{"formula": "SC16 GaAs", "sg": "Pa-3", "case": "Ge substituting for Ga, 6.25% Ge", "xc": "r2SCAN", "remark": "doubtful: the k-mesh, or the interpolation on it, may be too coarse", "cell spin magnetic moment [Bohr magnetons]": 0.926, "largest local spin magnetic moment μ_spin [Bohr magnetons]": 0.101}
{"formula": "ilmenite-type ZnTiO3", "case": "nickel substituting for zinc, 25% Ni", "xc": "PBEsol+U", "cell spin magnetic moment [Bohr magnetons]": 2, "largest local spin magnetic moment μ_spin [Bohr magnetons]": 1.707}
{"formula": "Cd2Zn3SSe4", "sg": "R3m", "case": "neutral Zn vacancy (site 1 of 3), 30-atom cell", "xc": "LDA", "remark": "doubtful", "cell spin magnetic moment [Bohr magnetons]": 0.393, "largest local spin magnetic moment μ_spin [Bohr magnetons]": 0.091}
{"formula": "NaLa2FeO6", "sg": "R-3, #148", "case": "zirconium substituting for lanthanum, 1 in 6", "xc": "PBEsol", "cell spin magnetic moment [Bohr magnetons]": 8, "largest local spin magnetic moment μ_spin [Bohr magnetons]": 2.086}
{"formula": "Na2FeBr4", "sg": "Cmmm", "case": "Cl substituting for Br (4-fold site), 1 in 16", "xc": "SCAN+rVV10", "cell spin magnetic moment [Bohr magnetons]": 16, "largest local spin magnetic moment μ_spin [Bohr magnetons]": 3.604}
{"formula": "Ba3Ru2O7", "sg": "I4/mmm, #139", "case": "neutral barium vacancy (9-fold site), 24-atom cell", "xc": "r2SCAN", "remark": "doubtful", "cell spin magnetic moment [Bohr magnetons]": 10.43}
{"formula": "SrNi2V2O8", "sg": "R-3", "case": "neutral V-on-Sr antisite, 52-atom cell", "xc": "r2SCAN", "cell spin magnetic moment [Bohr magnetons]": 3}
{"formula": "Rh4NiSi2", "sg": "R-3m, #166", "case": "aluminum substituting for silicon, 1 in 8", "xc": "PBEsol", "remark": "doubtful", "cell spin magnetic moment [Bohr magnetons]": 0.832, "largest local spin magnetic moment μ_spin [Bohr magnetons]": 0.192}
{"formula": "monoclinic As2Te3", "case": "vanadium substituting for tellurium (site 3 of 3), 1 in 18", "xc": "PBEsol", "remark": "doubtful: the moment doesn't fit the electron count, so bands are partly filled on this k-mesh", "cell spin magnetic moment [Bohr magnetons]": 1.475, "largest local spin magnetic moment μ_spin [Bohr magnetons]": 1.964}
{"formula": "Ge2Bi2S2Te3", "sg": "R3m, #160", "case": "phosphorus substituting for sulfur (next to 3 Bi), 1 in 8", "xc": "r2SCAN+rVV10", "remark": "doubtful", "cell spin magnetic moment [Bohr magnetons]": 0.488, "largest local spin magnetic moment μ_spin [Bohr magnetons]": 0.076}
{"formula": "In2GaAl3P6", "sg": "Pm, #6", "case": "neutral aluminum vacancy (site 1 of 3), 24-atom cell", "xc": "mBEEF", "remark": "doubtful: the moment doesn't fit the electron count, so bands are partly filled on this k-mesh", "cell spin magnetic moment [Bohr magnetons]": 1.219, "largest local spin magnetic moment μ_spin [Bohr magnetons]": 0.330}
{"formula": "NbS2Br2", "case": "tellurium substituting for bromine in a sheet, 1 in 12", "xc": "PBEsol", "cell spin magnetic moment [Bohr magnetons]": 1, "largest local spin magnetic moment μ_spin [Bohr magnetons]": 0.378}
{"formula": "SrHgAs2O7", "sg": "P-1, #2", "case": "nitrogen substituting for oxygen (site 4 of 7), 1 in 28", "xc": "r2SCAN+D4", "cell spin magnetic moment [Bohr magnetons]": 1, "largest local spin magnetic moment μ_spin [Bohr magnetons]": 0.631}
{"formula": "ilmenite NiTiO3", "case": "ruthenium substituting for nickel, 1 in 8", "xc": "PBEsol", "remark": "not the ground state", "cell spin magnetic moment [Bohr magnetons]": 14, "largest local spin magnetic moment μ_spin [Bohr magnetons]": 1.496}
{"formula": "scheelite-type LuVO4", "sg": "I4_1/a, #88", "case": "calcium substituting for lutetium, 1 in 4", "xc": "WC", "cell spin magnetic moment [Bohr magnetons]": 0.977, "largest local spin magnetic moment μ_spin [Bohr magnetons]": 0.108}
{"formula": "two-layer pseudowollastonite (CaSiO3)", "sg": "C2/c, #15", "case": "platinum substituting for silicon (site 1 of 2), 1 in 6", "xc": "r2SCAN+rVV10", "cell spin magnetic moment [Bohr magnetons]": 2, "largest local spin magnetic moment μ_spin [Bohr magnetons]": 0.630}